Al_Zr in the TiN(001)–m-ZrO$_{2}$(010)–TiN(001) capacitor stack with 5.5 surplus O per nm², in m-ZrO$_{2}$, 8.4 Å from the outermost atomic plane of the electrode at interface 1, coordinated by 7 O, 9.2×10¹³ cm⁻² / LAK (remark: one site in one model) / defect charge state in electronic equilibrium with the electrode: -1 e / Bader electron transfer from the defect to the electrode: -0.37 / net atomic charge of Al from Bader analysis: 2.60 e
an O vacancy in a stack of monoclinic HfO2(010) between TiN(001) electrodes with 7.5 more O per nm², 7.4 Å from the electrode's outer plane at interface 1, in the monoclinic HfO2, at a site bonded to 3 Hf, 9.4×10¹³ per cm² / HSE (remark: one site in one model; another charge is nearly as low) / defect charge state in electronic equilibrium with the electrode: 1 e / Bader electron transfer from the defect to the electrode: 0.37 / nearest Hf-Hf distance spanning the vacancy: 3.41 Å